Calculated properties

pyrochlore Sc2Ge2O7 by HSE06 => calculated direct band gap 5.71 eV, calculated fundamental gap including spin–orbit effects 5.60 eV